Computed values

According to BEEF-vdW, PtCdSn (F-43m, cubic) has a crystallographic density Dx of 10.24 g/cm3 and a total density of states (TDOS) at EF of 0.44 per eV per atom. At the GGA-PBEsol level, Na3Pt4B2 (Amm2) shows a crystallographic density Dx of 9.39 g/cm3 and a total density of states (TDOS) at EF of 0.12 per eV per atom. At the r²SCAN level, NiSi3P3 (Imm2) shows a crystallographic density Dx of 3.18 g/cm3, a cohesion energy of 4.37 eV per atom and a total density of states (TDOS) at EF of 0.215 per eV per atom. According to r2SCAN+rVV10, CaBe2Si2 (I4/mmm, tetragonal) has a crystallographic density Dx of 2.53 g/cm3, a cohesion energy of 4.20 eV per atom and a total density of states (TDOS) at EF of 0.187 per eV per atom. At the r²SCAN level, Cd(OH)F (P212121, orthorhombic) shows a crystallographic density Dx of 5.38 g/cm3, an E_compound − E_competing phases of -37 meV per atom and a cohesion energy of 3.48 eV per atom. At the r²SCAN level, ScNi2In (Fm-3m) shows a crystallographic density Dx of 7.65 g/cm3, an E_compound − E_competing phases of 0 meV per atom, a cohesion energy of 4.39 eV per atom and a total density of states (TDOS) at EF of 0.58 per eV per atom. According to r²SCAN, Li2SnGeO4 (C2) has a crystallographic density Dx of 4.66 g/cm3, an E_compound − E_competing phases of 103 meV per atom and a cohesion energy of 4.55 eV per atom. At the r²SCAN level, Cu2BeGeS4 (I-42m, tetragonal) shows a crystallographic density Dx of 4.08 g/cm3, an E_compound − E_competing phases of 26 meV per atom and a cohesion energy of 4.00 eV per atom. At the r²SCAN level, SrPbMgS4 (I-4, tetragonal) shows a crystallographic density Dx of 3.97 g/cm3 and an E_compound − E_competing phases of 201 meV per atom. At the r2SCAN+rVV10 level, Ga2SnI2 (I-4m2, tetragonal) shows a crystallographic density Dx of 4.89 g/cm3, an E_compound − E_competing phases of 73 meV per atom and a cohesion energy of 2.73 eV per atom. According to r²SCAN, LaInSb2 (I41/amd, tetragonal) has a crystallographic density Dx of 6.52 g/cm3, an E_compound − E_competing phases of 69 meV per atom, a cohesion energy of 3.68 eV per atom and a total density of states (TDOS) at EF of 0.22 per eV per atom. According to GGA-PBE, Na2MgIn3 (P4/mmm, tetragonal) has a crystallographic density Dx of 4.42 g/cm3, an E_compound − E_competing phases of 14 meV per atom, a cohesion energy of 1.89 eV per atom and a total density of states (TDOS) at EF of 0.43 per eV per atom. According to r2SCAN+rVV10, GaOCl (Pca21, orthorhombic) has a crystallographic density Dx of 3.44 g/cm3, an E_compound − E_competing phases of 2 meV per atom and a cohesion energy of 4.20 eV per atom. At the r²SCAN level, Tm4Pt17Al3 (Cm, monoclinic) shows a crystallographic density Dx of 17.55 g/cm3, an E_compound − E_competing phases of 36 meV per atom and a total density of states (TDOS) at EF of 0.44 per eV per atom. According to r2SCAN+rVV10, ScB3O6 (Ibam, orthorhombic) has a crystallographic density Dx of 3.26 g/cm3, an E_compound − E_competing phases of 71 meV per atom and a cohesion energy of 6.92 eV per atom. At the r²SCAN level, CdAs2O6 (P-31m, trigonal) shows a crystallographic density Dx of 5.97 g/cm3, an E_compound − E_competing phases of -65 meV per atom and a cohesion energy of 4.06 eV per atom.